DFT results

| Crystal | System | Functional | Remark | Change in apparent activation energy relative to the clean surface, both measured from the gas phase [eV] |
|---|---|---|---|---|
| the reaction Rh(acac)3* → Rh(CH3C(O)CHC(CH2)O)(acac)2* + H* on Rh(211) precovered with 5.6 NH per nm² | 1.78 nm² cell, acac: acetylacetonate | optB88-vdW//rev-vdW-DF2 | the same calculation in rev-vdW-DF2 missed its lab check on clean surfaces' barriers; it binds differently on the clean surface | 1.41 |
| reaction CH3OH* → CH3* + OH* on Ru(10-15) precovered with 1.2 dmpd per nm² | 1.69 nm² cell, dmpd: 2,4-dimethylpentadienyl | r2SCAN+rVV10//rev-vdW-DF2 | the same calculation in rev-vdW-DF2 missed its lab check on clean surfaces' barriers; the clean surface was searched harder than the layer; the clean surface's cell may differ in width | 0.36 |